With revPBE+D3, we obtain for rutile manganese difluoride (remark: D3 may have made this false; the highest of several in any direction) a Γ-point LO phonon wavenumber of 466 1/cm.